We ran r2SCAN+rVV10 on RuO4 adsorbed on a full inhibitor layer of hexafluoroacetylacetone (enol) (bound by Hhfac → C5HO2F6* + ½ H2; 2.7 per nm²) on bare (111) face of copper (cell footprint 1.48 nm²) (remark: the inhibitors move aside, over an unknown barrier) and found that its shortest distance from the molecule's O to the surface's Cu is 1.95 Å, its h(Ru) of the precursor above the uppermost heavy atom of the unperturbed layer is -3.1 Å and its net Bader charge of the adsorbed molecule is -1.95 e.